First-principles data

Within HSE06, Cs3RbLi2Sb2 (cesium rubidium lithium antimonide) in Pm, No. 6 (remark: doubtful: it includes the strain energy of another functional's geometry) is found to have an enthalpy of mixing ΔH_mix from the Cmcm end members Cs2LiSb and Rb2LiSb of 2.275 meV/atom.